- NiAg3 (space group P4/mmm), -1.5% uniaxial strain along [110]: revPBE (remark: doubtful) N(E) within ~0.2 eV of E_F 0.557 states/eV per atom